Calculated properties

Crystal	System	Method	Remark	Result
non-crystalline Al2O3 carrying 7.2 OH per nm² of surface	W atom (in F5W; bonded to 5 F, and to O of the surface) of the adsorbed product of the step O-H* + WF6 → O-WF5* + HF, coverage 0.90 per nm²	r2SCAN on r2SCAN+rVV10 geometries	one small patch, and a learned potential made the glass; the surface is metastable, as it has a lower form; the product may have lower forms	ground-state QTAIM charge of W 3.32 e
clean (-111) face of ZrO2 in the monoclinic phase	W atom (in F4W; bonded to 4 F, and to 2 O of the surface) of the adsorbed product of the step WF5* → WF4* + F* (earlier: WF6 dissociates at its bond to F), coverage 0.75 per nm²	r2SCAN on r2SCAN+rVV10 geometries	the product may have lower forms	ground-state QTAIM charge of W 3.15 e
adsorbate-free W(110)	surface W atom (bonded to H and 10 W, and to 2 C and Ru of the adsorbate; 0.3 Å above the adsorbate-free surface's top heavy atom) beside intact adsorbed RuCpEt(CO)2, coverage 0.88 per nm²	r2SCAN on r2SCAN+rVV10 geometries	-	ground-state QTAIM charge of W 0.51 e; final-state Bader charge of W, including the core-hole charge -0.05 e
orthorhombic Hf0.5Zr0.5O2 MIM structure with W(001) electrodes	W atom (bonded to 1 F at 2.20 Å and 7 W at 2.60 to 3.28 Å; bonded to the added F; in the electrode's outer plane that the polarization points towards) at F on O's site (2.1 Å into the orthorhombic Hf0.5Zr0.5O2 from the electrode's outer plane that the polarization points towards) in a stack	DFT-r2SCAN	one small model of the interface	ground-state QTAIM charge of W -0.02 e